First-principles data

Formula & Symmetry & Case & Method & Remark & Static dielectric constant ε0 & measured \\
\hline
YInCO & P6₃mc & - & DFT-PBEsol & doubtful & 21.0 & - \\
β-UCdO₄ & - & [001] axis strained uniaxially by +2.4% & DFT-PBEsol & - & 16.2 & - \\
CsLiHgTe2 & I-4m2 & - & DFT (LDA) & doubtful & 13.5 & - \\
NaC₉H₇O₇ & P1̄ & -1.5% [001] uniaxial strain, lateral dimensions fixed & DFT-r2SCAN & - & 4.4 & - \\
CsAuTe & Cmcm & - & DFT-PBEsol & - & 8.7 & - \\
ordered GaP₀.₇₅As₀.₂₅ & R3m & - & DFT-PBEsol & doubtful & 13.2 & - \\
Sn₃Si₂GeN₈ & Cm & under 5 GPa pressure & DFT-r2SCAN & - & 18.8 & - \\
Cu₂ZnBr₂I₂ & P1 & - & DFT-PBEsol & - & 7.2 & - \\
barium titanium selenide (BaTiSe₃) & P3m1 & - & DFT-PBEsol & doubtful & 25.1 & - \\
Sc₂ZnSnN₄ & Pm & - & DFT-PBEsol & doubtful & 13.8 & - \\
RbUO3Cl & P21/m & +2% uniaxial strain along [100] & DFT-r2SCAN & - & 9.9 & - \\
LiSb₃O₈ & P2₁/c & - & DFT-r2SCAN & - & 11.6 & - \\
CaCdC₂O₆ & R3̄ & - & r²SCAN+D3(BJ) & - & 9.2 & - \\
cadmium tellurate (CdTeO₄) & Pmn2₁ & - & DFT-PBEsol & doubtful & 11.5 & - \\
BaSiH₆ & Fm3̄m & - & DFT-PBEsol & - & 8.6 & - \\
Sr₅PbS₆ & P3̄1m & - & DFT-PBEsol & - & 20.3 & - \\
Cu₂TiF₆ & P3̄1m & - & DFT-PBEsol & doubtful & 16.6 & - \\
H₈NC₃Cl & P2₁/c & +2.4% [010] uniaxial strain, lateral dimensions fixed & r²SCAN+D3(BJ)-ATM & - & 4.1 & - \\
ordered Ba₀.₅Sr₀.₅O₂ & C2/m & - & DFT-PBEsol & - & 15.9 & - \\
MgGa₂GeN₄ & Pmm2 & - & DFT-PBEsol & doubtful & 10.5 & - \\
Cs2MgSnS4 & I-42m & - & DFT-PBEsol & - & 7.7 & - \\
UCd₂O₅ & C2/c & - & DFT-PBEsol & - & 14.9 & - \\
rhombohedral barium titanate & - & - & r²SCAN+D3(BJ)-ATM & - & 43.6 & static permittivity 500 (trigonal, 173 to 203 K, approximate, below 1e8 Hz) \\
CuCNTe & P6₃mc & - & DFT-PBEsol & - & 6.0 & - \\
NaIrS₂ & P3̄m1 & - & DFT (LDA) & doubtful & 12.3 & - \\
Ti₂N₂S & Cmc2₁ & - & DFT-r2SCAN & - & 14.0 & - \\
Li6UO6 & R-3 & - & DFT-r2SCAN & - & 6.6 & - \\
SnSi3O8 & Cmmm & - & DFT-PBEsol & - & 13.8 & - \\
RbNaBa₂P₂ & P4̄m2 & - & DFT-PBEsol & doubtful & 12.7 & - \\
spinel Ge₂SiN₄ & - & biaxial ε∥ = -0.75%, (001) plane & DFT-PBEsol & - & 15.4 & - \\
InPbIO₆ & P312 & - & DFT-PBEsol & - & 17.2 & - \\
zinc metasilicate (ZnSiO₃) & Cmcm & - & DFT-PBEsol & - & 20.6 & - \\